Within r2SCAN, a (001)-oriented slab of AlSn4 (approximately 13 Å thick) (remark: doubtful) is found to have a D(E) averaged from about 0.2 eV below to about 0.2 eV above EF of 0.464 states/eV per atom.
Within PBEsol, a (110) slab of C3FeLa3 in No. 63 (13.4-Å-thick slab) is found to have a D(E) averaged from about 0.2 eV below to about 0.2 eV above EF of 0.654 states/eV per atom, a near-EF spin polarization of -7.62 % and a maximum spin magnetic moment on a single atom of 0.624 μB.